BaSr$_2$P$_2$O$_8$ in R$\bar{3}$m, neutral vacancy on the P sublattice, 26-atom cell, from the pure elements by DFT (PBE) => formation enthalpy 13.04 eV
dizirconium silicide (101) surface in I4/mcm, 4.1 Å film by MACE-MPA-0 (machine-learned potential) => γ$_{surf}$ 1.89 J m-2
low quartz (silica), (0001)-oriented surface, 12.7 Å film by DFT (PBEsol) => valence band maximum below the vacuum level 8.36 eV [experimental value: SiO2 (amorphous): ionisation energy 9.4 eV]
SnGe$_2$Te$_3$ (010) surface in Cm, 6.5 Å film by DFT (PBE) => valence band maximum below the vacuum level 4.77 eV
BaZnAsF (100) surface in P4/nmm, 4.2 Å film by DFT (PBEsol) => average nearest-neighbour interatomic distance 2.484 Å, z$_{max}$ − z$_{min}$ of the slab's atomic positions 2.702 Å, shortest interatomic distance 2.463 Å
cinnabar-type mercury telluride (10$\bar{1}$0) surface, 6.9 Å film by DFT (LDA) => valence band maximum below the vacuum level 4.97 eV [experimental value: HgTe (F-43m): ionisation energy 5.5 eV (photoelectric threshold)]
monoclinic GaAlO$_3$ by AM05 => atomic volume 10.0 Å³ per atom
Re$_3$Al in Cmcm by DFT (r2SCAN) => DOS near E$_F$ (about ±0.4 eV) 0.633 states/eV per atom
Al$_4$AsP$_3$ in Cm by DFT (r2SCAN) (remark: doubtful) => effective mass of electrons 0.32 m_0
LaIrSi-type BaPtAs, neutral As-on-Pt antisite, 24-atom cell by DFT (PBEsol) => average outward movement of the atoms coordinating the defect site 0.172 Å, largest atomic shift in the host crystal 0.172 Å
In$_2$PAs in I$\bar{4}$2d, neutral P-on-In antisite, 32-atom cell by DFT (PBEsol) => average outward movement of the atoms coordinating the defect site -0.154 Å, largest atomic shift in the host crystal 0.197 Å
Sb4Se3Te3 in Pm, sheet, 2 layers by PBE+D3(BJ) => cleavage energy 0.44 J m-2
gray tin (tin) by rVV10 (remark: doubtful) => DOS near E$_F$ (about ±0.2 eV) 0.099 states/eV per atom
HfZr$_5$N$_6$ (100) surface in C2/m, 6.9 Å film by DFT (PBE) => γ$_{surf}$ 1.40 J m-2
Li$_3$Cd (110) surface in Fm$\bar{3}$m, 7.0 Å film by DFT (PBEsol) => average nearest-neighbour interatomic distance 2.762 Å, z$_{max}$ − z$_{min}$ of the slab's atomic positions 4.698 Å, shortest interatomic distance 2.704 Å
rock-salt rubidium fluoride (001) surface in Fm$\bar{3}$m, 11.5 Å film by DFT (PBE) => γ$_{surf}$ 0.15 J m-2